Computed values

When Ti-terminated PbTiO3(100) covered by Cd(0001) is calculated with r2SCAN+rVV10, the interfacial distance is 2.68 Å. When Ta(110) on BaO(110) (rock salt structure) is calculated with r2SCAN+rVV10, the interfacial distance is 1.84 Å. We ran r2SCAN+rVV10 on Nb(110) on HfO2(110) (polar orthorhombic hafnia structure) and found that its interfacial distance is 1.51 Å. When Ca-terminated CaSnO3(010) covered by Rh(111) is calculated with r2SCAN+rVV10, the interfacial distance is 2.32 Å. When SnO2-terminated BaSnO3(001) covered by Os(0001) is calculated with r2SCAN+rVV10, the interfacial distance is 2.08 Å. When RuO2(110) covered by Al3Sc(111) is calculated with r2SCAN+rVV10, the interfacial distance is 0.69 Å. When LiYF4(112) covered by Ta(110) is calculated with r2SCAN+rVV10, the interfacial distance is 2.02 Å. When Y2SiO5(001) covered by Mg(0001) is calculated with r2SCAN+rVV10, the interfacial distance is 2.25 Å. When Al-terminated AlB2(0001) covered by TiN(001) is calculated with r2SCAN+rVV10, the interfacial distance is 2.05 Å. When Li-terminated LiAlO2(101) covered by V(110) is calculated with r2SCAN+rVV10, the interfacial distance is 1.60 Å. When Cu(111) on CaO(001) (rock salt structure) is calculated with r2SCAN+rVV10, the interfacial distance is 2.58 Å. When Si-terminated RuSi(111) covered by Ir(111) is calculated with r2SCAN+rVV10, the interfacial distance is 1.85 Å. When CoAl(110) on ZnO(10−10) (wurtzite structure) is calculated with r2SCAN+rVV10, the interfacial distance is 1.78 Å. We ran r2SCAN+rVV10 on Ni(001) on LaPO4(010) (monazite structure) and found that its interfacial distance is 1.96 Å. When Si2N2O(110) covered by Co(0001) is calculated with r2SCAN+rVV10, the interfacial distance is 1.86 Å. We ran r2SCAN+rVV10 on Pd(111) on BeO(10−10) (wurtzite structure) and found that its interfacial distance is 2.35 Å.